DFT results

Calculations on the gas-phase ion-pair formation e⁻ + SnH(NMe2)2 → Sn(NMe2)2⁺ + H⁻ + e⁻ with ωB97M-V//ωB97X-D3(BJ) (remark: not checked against measurements) yield a thermochemical threshold energy at 0 K of 7.52 eV. With B2GP-PLYP-D3(BJ)//ωB97X-D3(BJ), we obtain for the gas-phase dissociative electron attachment e⁻ + ZnH(SiH3) → Zn(SiH3) + H⁻ (remark: not checked against measurements) a thermochemical threshold energy at 0 K of 2.61 eV. Calculations on the electron-impact fragmentation of AsF$_{3}$ gas into the cation AsF$_{2}$⁺ and the atomic anion F⁻ with r2SCAN-D4//ωB97X-D3(BJ) (remark: not checked against measurements) yield a thermochemical threshold energy at 0 K of 10.83 eV. Calculations on the gas-phase dissociative electron attachment e⁻ + GeHI → GeH + I⁻ with r2SCAN-D4//ωB97X-D3(BJ) (remark: not checked against measurements) yield a thermochemical threshold energy at 0 K of -0.12 eV. Calculations on dissociative electron attachment to gas-phase NbOBr yielding O⁻ and NbBr with ωB97M-V//ωB97X-D3(BJ) (remark: not checked against measurements) yield a thermochemical threshold energy at 0 K of 5.95 eV. Calculations on the gas-phase dissociative ionization e⁻ + SbCl2(NHMe) → SbCl(NHMe) + Cl⁺ + 2 e⁻ with ωB97M-V//ωB97X-D3(BJ) (remark: not checked against measurements) yield a thermochemical threshold energy at 0 K of 16.48 eV. Calculations on the gas-phase dissociative electron attachment e⁻ + Ta(NEtMe)2 → Ta(NEtMe)⁻ + NEtMe with ωB97M-V//ωB97X-D3(BJ) (remark: not checked against measurements) yield a thermochemical threshold energy at 0 K of 3.75 eV. Calculations on the gas-phase dissociative electron attachment e⁻ + RhO(OH) → RhO⁻ + OH with CCSD(T)//ωB97X-D3(BJ) (remark: not checked against measurements; some of this molecule's thresholds have a large triples correction; spin-contaminated) yield a thermochemical threshold energy at 0 K of 1.68 eV. With r2SCAN-D4//ωB97X-D3(BJ), we obtain for the gas-phase ion-pair formation e⁻ + Mo(NtBu)2(NMe2) → Mo(NtBu)(NMe2)⁻ + NtBu⁺ (rearranged) + e⁻ (remark: not checked against measurements) a thermochemical threshold energy at 0 K of 10.15 eV. With ωB97M-V//ωB97X-D3(BJ), we obtain for the gas-phase dissociative ionization e⁻ + Si(NH2)(NMe2) → Si(NMe2)⁺ + NH2 + 2 e⁻ (remark: not checked against measurements) a thermochemical threshold energy at 0 K of 10.51 eV. With B2GP-PLYP-D3(BJ)//ωB97X-D3(BJ), we obtain for Al⁻ production from gas-phase AlBr by electron attachment with Br atom loss (remark: not checked against measurements) a thermochemical threshold energy at 0 K of 4.18 eV. With ωB97M-V//ωB97X-D3(BJ), we obtain for the gas-phase dissociative ionization e⁻ + BH3(NHMe2) → BH2(NHMe2) + H⁺ + 2 e⁻ (remark: not checked against measurements) a thermochemical threshold energy at 0 K of 17.82 eV.